[DD-PBE0 on HSE06 geometries] hexagonal La2O3 [P-3m1], N on O's site next to N on O's site, charge +1, spin 1/2, on the O site with 6 La at a mean 2.73 Å and the O site with 4 La at a mean 2.39 Å, about Cs symmetry, nucleus: La with 2 N at 2.34 to 2.70 Å and 5 O at 2.35 to 3.01 Å, 2.7 Å from the atom with the most spin, mean of 2 alike (remark: this charge is never the stable one; the isotropic part lacks core polarization): ¹³⁹La Fermi contact hyperfine coupling = -2.40 MHz, b(¹³⁹La) (A∥ = a_iso + 2b) = 4.78 MHz